{"formula": "glassy InGaZnO4", "case": "O atom (neighbours Ga at 1.85 Å (which has 4 O), Zn at 1.87 Å (3 O), In at 2.27 Å (6 O), In at 2.39 Å (6 O); 3.02 Å from the defect) at an O vacancy (charge 0; the missing O was bonded to 2 Ga and 1 Zn; nearest metals Ga at 1.6 Å, Ga at 1.6 Å, Zn at 2.0 Å, Zn at 3.8 Å and In at 3.8 Å)", "xc": "r2SCAN", "remark": "not checked against measurements; a learned potential made the glass; with the core hole its sign may differ", "initial-state O 1s binding-energy shift (relative to its element's mean in the defect-free film) [eV]": 0.43, "initial-state O 1s binding-energy shift (relative to the same atom without the defect) [eV]": 0.19}